Simulation summary

Formula, Symmetry, Case, Functional, Remark, Result, experiment
ordered W0.75Mo0.25S2, -, "two-dimensional structure, uniaxial strain εyy = +1%, y in-plane and ⊥ shortest lattice vector", DFT (PBEsol), -, "energy relative to the unstrained structure 1.148 meV/atom; in-plane uniaxial stress (+ tensile, − compressive) 1.402 N/m", -
ordered Zn0.5Hg0.5Te, R3m, "biaxial ε∥ = +2%, (0001) plane", DFT-LDA, -, energy relative to the unstrained structure 6.547 meV/atom; mean biaxial stress (tension positive) 1.679 GPa, -
calcite-type cobalt(II) carbonate, -, uniaxially strained by +3% along [0001], hybrid DFT (HSE06), -, total magnetic moment per atom 0.00 μB/atom, -
ScInN2, Pmmn, -, DFT (PBE), -, average electron effective mass 0.24 m_e, -
HfSnS4, Cmmm, at 0.5 GPa, DFT (PBEsol), -, calculated E_gap 0.00 eV, -
ordered AlP0.5As0.5, P3m1, using the Ga2PAs cell parameters, r²SCAN+D3(BJ), -, directionally averaged hole effective mass (harmonic mean) 0.364 m_e, -
SnH2, I4/mmm, -, SevenNet-l3i5 (machine-learned potential), doubtful, shear modulus (VRH average) 8.31 GPa; E_VRH 23.77 GPa; Poisson's ratio (Hill) 0.431; polycrystalline P-wave velocity 3.658 km/s; polycrystalline transverse sound velocity 1.277 km/s; elastic Debye temperature θD 183.3 K, -
Pb2SiC, Cm, -, r²SCAN+rVV10, doubtful: it includes the strain energy of another functional's geometry, enthalpy of formation 0.61 eV/atom, -
TiNb2CN2, I4mm, -, DFT (PBE), -, "near-Fermi-level density of states (DOS, window half-width ≈ 0.2 eV) 0.413 states/eV per atom; direction-averaged Drude plasma frequency 7.026 eV; ab-plane unscreened plasma frequency 8.274 eV; unscreened plasma frequency along c 3.341 eV; directionally averaged resistivity–mean free path product 7.345 10⁻¹⁶ Ω m²; ρλ perpendicular to the c-axis 5.461 10⁻¹⁶ Ω m²", -
ordered Ge0.125Si0.875, Amm2, "(100)-plane biaxial strain: +1%, cell clamped out of plane", PET-MAD-S 1.6 (machine-learned potential), -, energy relative to the unstrained structure 2.649 meV/atom; mean biaxial stress (tension positive) 2.018 GPa, -
Tl2Y2S3O, Pm, -, DFT (PBEsol), -, calculated minimum direct energy gap 1.829 eV, -
ordered Ge0.5Si0.5O2, C2, -, DFT (PBEsol), -, volume per atom 16.6 Å³ per atom, -
WO3, P4/nmm, -, PET-OMAD-S (machine-learned potential), -, shear modulus (VRH average) 94.73 GPa; E_VRH 240.3 GPa; energy per atom referenced to the Pm-3m structure -16.83 meV/atom, -
In2GeSiO7, Cm, uniaxially strained by -1.5% along [100], DFT (PBEsol), -, first-shell O bond distance (max.) 1.766 Å; mean transverse strain ε_trans 0.500 %, -
full-Heusler VFe2Al, -, -, DFT (PBE), without LO-TO splitting, highest phonon wavenumber at q = 0 (without LO–TO splitting) 375 cm⁻¹, -
Li6CaCl8, Fm-3m, -, DFT-LDA, -, enthalpy of formation -2.12 eV/atom, -
potassium silver gallium fluoride (K2AgGaF6), Fm-3m, using the K2AgInF6 cell parameters, PET-OMat-S+D3(BJ) (machine-learned potential), -, bulk modulus B0 26 GPa, -
SnGe, P3m1, -2.4% biaxial strain in the (0001) plane, PET-OMat-S (machine-learned potential), -, energy relative to the unstrained structure 10.82 meV/atom; mean biaxial stress (tension positive) -2.444 GPa, -
Pt2AuAg, P2/m, +1.8% shear strain between [010] and [001], DFT-LDA, doubtful, average Fermi velocity 6.452 10⁵ m/s, -
tin scandium selenide (SnSc2Se4), I-4m2, -, TPSS, doubtful: it includes the strain energy of another functional's geometry, enthalpy of formation -1.31 eV/atom, -
copper indium aluminum oxide (Cu2InAlO4), P-3m1, "biaxial ε∥ = +1.5%, (10-10) plane", DFT (PBEsol), doubtful, energy relative to the unstrained structure 5.004 meV/atom; mean biaxial stress (tension positive) 5.104 GPa, -
tin lead silicide (Sn2Pb5Si), P3m1, -, DFT (PBE), -, volumetric mass density 6.992 g/cm^3; mean nearest-neighbour distance 2.877 Å; unit-cell parameter a 4.742 Å; lattice parameter c 15.87 Å; average distance from the Pb site to its 4 nearest neighbors 2.980 Å, -
ordered Sn0.5Ge0.5O2, P21/c, "biaxial ε∥ = +1%, (001) plane", DFT (PBEsol), -, calculated E_gap 0.93 eV, -
Ga5PAs4, R3m, -, r²SCAN+D3(BJ), -, calculated minimum direct energy gap 0.811 eV, "GaP0.2As0.8 (alloy, F-43m): band gap = 1.67 eV (polycrystal, 1e+17 carriers per cm³, 300 K, direct, electroreflectance)"